DFT results

- orthorhombic RhAsTe (space group Pmn2₁): hybrid DFT (HSE06) electronic density of states near the Fermi level (within about 0.2 eV) 0.039 states/eV per atom